Task: estimate the HSE06 result for an N vacancy near the interface of Al2SiO5 on GaN(0001) (3.5 Å into the GaN from interface 2, the N face, (000-1), of GaN against Al2SiO5, at a site bonded to 4 Ga) (remark: one site in one model; a metastable level; not converged with the cell's size; an unsure charge correction; this method missed its lab check).
Answer: transition level above valence band of GaN (+3/+2) 1.41 eV, transition level below conduction band of GaN (+3/+2) 1.80 eV, transition level above valence band of amorphous Al2SiO5 (+3/+2) 2.36 eV, transition level below conduction band of amorphous Al2SiO5 (+3/+2) 3.35 eV, transition level above valence band of GaN (+2/+1) 1.12 eV and transition level below conduction band of GaN (+2/+1) 2.09 eV

Task: estimate the TASK result for Ge on Ga's site with added H near the interface of Si3N4 on the polar faces of GaN (3.2 Å into the GaN from interface 1, the Ga face, (0001), of GaN against Si3N4) (remark: one site in one model; a metastable level in HSE06; the passivant doesn't stay bonded at the defect; its depth differs with its charge; the same calculation in HSE06 missed its lab check).
Answer: transition level above valence band of GaN (+2/+1) 2.17 eV and transition level above valence band of GaN (+1/0) 1.99 eV